Calculated properties

ZrS2 [R-3m], sheet, 3 layers
functional: PET-OMat-S+D3(BJ) (machine-learned potential)
cleavage energy E$_{cl}$: 0.4 J/m^2

ScCuB [Cmcm], neutral copper vacancy, 30-atom cell, from the pure elements
functional: DFT-HSE06
remark: doubtful: it includes the strain energy of another functional's geometry
energy of formation: 1.3 eV

InGa$_5$Se$_5$S [Cm]
functional: rVV10
theoretical largest gap near E$_F$: 0.301 eV
theoretical energy gap between occupied and unoccupied states: 0.301 eV

In$_3$AlGa$_2$Sb$_6$ [P31m]
functional: AM05
remark: doubtful: it includes the strain energy of another functional's geometry
mixing enthalpy with respect to P3m1 InGaSb$_2$ and P3m1 InAlSb$_2$: 1.257 meV per atom

PdCo$_7$Si$_2$Ge$_2$ [Pm], neutral cobalt vacancy (site 5 of 7), 24-atom cell, from the pure elements
functional: DFT-HSE06
remark: doubtful: it includes the strain energy of another functional's geometry
energy of formation: 1.4 eV

Sr$_3$As$_2$(010) slab [Immm], 11.9 Å film
functional: HISS+SOC
valence band maximum below the vacuum level: 3.4 eV

Cd$_2$OS(010) slab [Cm], 5.8 Å film
functional: HISS
theoretical E$_g$ (direct): 2.836 eV

FeZnSnO$_4$ [Imma], neutral iron on the tin site, 28-atom cell, from the pure elements
functional: r2SCAN+rVV10
remark: doubtful: it includes the strain energy of another functional's geometry
energy of formation: -0.4 eV

cubic perovskite SrSiO$_3$, substitutional lanthanum impurity at the strontium site, 1 in 8
functional: DFT-PBEsol
remark: doubtful
cell spin magnetic moment: 0.406 Bohr magnetons
maximum atom-resolved spin moment: 0.023 Bohr magnetons

CaPtZnAl2 [I4mm], neutral Pt vacancy, 25-atom cell, from the pure elements
functional: DFT-PBEsol
energy of formation: 2.7 eV

Y$_2$Pt$_3$Cu [P6$_3$/mmc], substitutional tantalum impurity at the yttrium site, 1 in 12
functional: DFT-PBEsol
substitution energy E$_{sub}$: 2.6 eV

Co2Fe [I4/mcm], (101) surface, 6.8 Å film
functional: DFT-PBEsol
E$_{vac}$ − E$_F$: 4.3 eV